First-principles data

Within HSE06, Ba2MgAs2 (Ibam) is found to have a computed VBM–CBM gap of 1.24 eV.

Within HSE06, Fr2AgCmBr6 (No. 225) is found to have a computed VBM–CBM gap of 4.09 eV.

Ca2GaGe3 (No. 8) was studied in r2SCAN, where its computed VBM–CBM gap equals 0.00 eV.

CsCeCl4 (Cmcm) was studied in HSE06, where its computed VBM–CBM gap equals 4.76 eV.

TbB3O6 (No. 60) was studied in r2SCAN (remark: 4f levels left out), where its computed VBM–CBM gap equals 5.97 eV.

Within HSE06, CoSBr (Pmmn) is found to have a computed VBM–CBM gap of 1.13 eV.

MnIF2 (No. 12) was studied in HSE06, where its computed VBM–CBM gap equals 0.00 eV.

Within HSE06, RbAlS3 (No. 9) is found to have a computed VBM–CBM gap of 3.55 eV.

Within r2SCAN, LaPdGa3 (No. 63) is found to have a computed VBM–CBM gap of 0.00 eV.

Within r2SCAN, Ti3Ni2Zn3 (No. 189) is found to have a computed VBM–CBM gap of 0.00 eV.

Within r2SCAN, SrNi4As2 (No. 166) is found to have a computed VBM–CBM gap of 0.00 eV.

Within r2SCAN, Eu2LuS3 (P-3m1) is found to have a computed VBM–CBM gap of 0.00 eV.